First-principles data

According to PBEsol, BaAu2SnSeO3 [P1] (remark: doubtful) has a harmonic mean of the directional hole effective masses of 1.353 m₀. According to TASK, Cs2SCl2Br4 [I4/mmm] has a harmonic mean of the directional hole effective masses of 2.124 m₀. According to LDA, LaHfPO6 [P312] (at the lattice parameters of LaHfSbO6) has a harmonic mean of the directional hole effective masses of 3.634 m₀. According to TASK, Ba5Bi2OSe [P4/mmm] has a harmonic mean of the directional hole effective masses of 0.327 m₀. According to r2SCAN+rVV10, C11H24Cl6In2Te2 [P-1] has a harmonic mean of the directional hole effective masses of 3.961 m₀. At the r2SCAN+D3(BJ) level, C16H11ClO [P1] (uniaxial [010] strain of +0.75%) shows a harmonic mean of the directional hole effective masses of 2.708 m₀, an E_strained − E_unstrained of 0.007 meV per atom and an axial stress under uniaxial loading (tensile positive) of 0.086 GPa. According to r2SCAN, Mg2PbBe2Te5 [R3m] has a harmonic mean of the directional hole effective masses of 0.853 m₀. At the r2SCAN level, Fr3HBr2 [P-3m1] (remark: doubtful) shows a harmonic mean of the directional hole effective masses of 7.172 m₀. At the r2SCAN+D3(BJ)-ATM level, C4H10N2O4 [P212121] (-0.5% isotropic strain within the (001) plane) shows a harmonic mean of the directional hole effective masses of 4.160 m₀, an E_strained − E_unstrained of 0.055 meV per atom and a mean in-plane stress σ∥ (positive = tensile) of -0.222 GPa. At the r2SCAN level, β-bismuth orthoniobate (+1% isotropic strain within the (010) plane) shows a harmonic mean of the directional hole effective masses of 1.490 m₀, an E_strained − E_unstrained of 1.216 meV per atom and a mean in-plane stress σ∥ (positive = tensile) of 1.754 GPa. According to LDA, GaAl4B3As8 [Cm] has a harmonic mean of the directional hole effective masses of 0.201 m₀. At the TASK level, BaSe2Te [P-421m] shows a harmonic mean of the directional hole effective masses of 1.313 m₀. At the PBEsol level, Cs4K2SbP [P-6m2] (uniaxial [0001] strain of -1%) (remark: doubtful: the gap is so narrow that the bands may be inverted) shows a harmonic mean of the directional hole effective masses of 1.292 m₀. According to LDA, tetragonal perovskite strontium zirconium trioxide (at 6 GPa) (remark: doubtful) has a harmonic mean of the directional hole effective masses of 0.846 m₀. At the OFR2 level, KScIn2Br6 [R3] shows a harmonic mean of the directional hole effective masses of 1.629 m₀. At the LDA level, ordered ZnSe0.125Te0.875 [Pmm2] shows a harmonic mean of the directional hole effective masses of 0.178 m₀.